Calculated properties

Q: What does a mean-field microkinetic model on r2SCAN+rVV10//rev-vdW-DF2 (worse than guessing on published processes) give for thermal (plasma-free) ALD of Rh on Rh(100), Rh(CH2CHCH2)3 + H2O chemistry (doses: 10 Pa for 2 s then 100 Pa for 10 s, with 5 s purges) (remark: this model missed its lab check; the precursor already loosens a ligand as it lands; the model has no sink for the precursor's carbon, so any that stays limits growth; no sign that the precursor is stable; saturation is unsure, as dense layers rebuild the surface)?
A: The ALD window upper limit (scan range 50–400 °C) is 400 °C.

Q: What does a mean-field microkinetic model on rev-vdW-DF2 (worse than guessing on published processes) give for thermal ALD of Ni on Ni(111) from Ni(CH2CHCH2)2, then O2, then NH3 (doses: 10 Pa for 2 s then 100 Pa for 10 s then 100 Pa for 10 s, with 5 s purges) (remark: this model missed its lab check; may miss an oxide, with no Hubbard U; the model has no sink for the precursor's carbon, so any that stays limits growth; no sign that the precursor is stable; saturation is unsure, as dense layers rebuild the surface; rests on which adsorbates are assumed to crowd each other; the precursor may go on decomposing, so the real window may end far lower; the film may be impure; by-products leave only because the model's crowding weakens their binding)?
A: The ALD window upper limit (scan range 50–400 °C) is 250 °C.

Task: estimate the result of a mean-field microkinetic model on RPBE//rev-vdW-DF2 (worse than guessing on published processes) for thermal (plasma-free) ALD of Ir on Ir(100), Ir(CH2CHCH2)(CO)3 + N2H4 chemistry (doses: 10 Pa for 2 s then 100 Pa for 10 s, with 5 s purges) (remark: this model missed its lab check; the precursor already loosens a ligand as it lands; the model has no sink for the precursor's carbon, so any that stays limits growth; no sign that the precursor is stable).
Answer: ALD window upper limit (scan range 50–400 °C) 400 °C

Task: estimate the result of a mean-field microkinetic model on rev-vdW-DF2 (worse than guessing on published processes) for thermal ALD of Pt on Pt(111) from Pt(CH3)2(CO)2, then N2H4 (doses: 10 Pa for 2 s then 100 Pa for 10 s, with 5 s purges) (remark: this model missed its lab check; the model has no sink for the precursor's carbon, so any that stays limits growth; no sign that the precursor is stable; rests on which adsorbates are assumed to crowd each other; the precursor may go on decomposing, so the real window may end far lower; the film may be impure).
Answer: ALD window upper limit (scan range 50–400 °C) 400 °C

Task: estimate the result of a mean-field microkinetic model on RPBE//rev-vdW-DF2 (worse than guessing on published processes) for thermal ALD of Co on Co(0001) from Co(CH2CHCH2)(CO)3, then O2, then NH3 (doses: 10 Pa for 2 s then 100 Pa for 10 s then 100 Pa for 10 s, with 5 s purges) (remark: this model missed its lab check; the model has no sink for the precursor's carbon, so any that stays limits growth; no sign that the precursor is stable; saturation is unsure, as dense layers rebuild the surface).
Answer: ALD window upper limit (scan range 50–400 °C) 400 °C

Q: What does a mean-field microkinetic model on rev-vdW-DF2 (worse than guessing on published processes) give for thermal ALD of MoSi2 on Mo/Si-terminated tetragonal MoSi2(110) from MoF5, then Si2H6 (doses: 10 Pa for 2 s then 100 Pa for 10 s, with 5 s purges) (remark: this model missed its lab check; growth from the precursor alone may be false; some by-products' volatility is assumed; by-products leave only because the model's crowding weakens their binding; a dose's limit may be the assumed depth at some temperatures)?
A: The ALD window upper limit (scan range 50–400 °C) is 400 °C.